Computed values

At the RPBE level, C2H2 adsorbed on the clean Mo(110) surface (not dissociated, surface concentration 0.89E14 cm-2) (remark: the same calculation in r2SCAN+rVV10 missed its lab check) shows an adsorbate binding energy Eb (more negative = stronger binding) of -3.45 eV.

At the HSE06 hybrid DFT level, O_{i} in GaAs shows a dNN(O–As) at q = 0 of 1.76 Å and a dNN(O–Ga) at q = -2 of 2.05 Å.